First-principles data

one-shot HSE06 on r2SCAN+rVV10 orbitals and geometries run on unsupported 6-cation-layer (001) slab cleaved from ferroelectric o-Hf0.5Zr0.5O2 (Pca21), polar axis c, Hf and Zr in alternate planes, 1×2 cell, with 2 × (OH⁻ added on the positive face and H⁺ added on the negative face), doped with 2 La for Hf and 1 O vacancy per 53 Å² cell, dopants in the outermost cation layer at the polarization's positive face (remark: not checked against measurements; includes a lasting rearrangement of the host) finished: La doping energy ΔE with uptake of La2O3 (hexagonal) and release of HfO2 (monoclinic) = -0.777 eV per La
r2SCAN on r2SCAN+rVV10 geometries run on free-standing (101) slab of tetragonal (P42/nmc) HfO2 with 6 cation layers, indexed on a 3.6 × 3.6 × 5.2 Å cell, 1×2 cell, bare, doped with 2 La for Hf and 1 O vacancy per 89 Å² cell, dopants in the outermost cation layer (remark: not checked against measurements; the doped film is only metastable) finished: La doping energy ΔE with uptake of La2O3 (hexagonal) and release of HfO2 (monoclinic) = -1.767 eV per La, E_vac offset change vs. undoped film (dopant-side face − far face) = -0.62 eV